DFT results

Formula; Space group; Theory; Result
rhombohedral cadmium uranate; -; r2SCAN; frequency of the highest polar LO mode 701 cm^-1
LiGaAs₂O₇; C2; r2SCAN; "minimum As–O interatomic distance 1.66 Å; minimum Ga–O interatomic distance 1.92 Å; minimum Li–O interatomic distance 2.02 Å"